DFT results

- CdAsP (space group I212121): r2SCAN+rVV10 volume per atom 23.4 Å^3/atom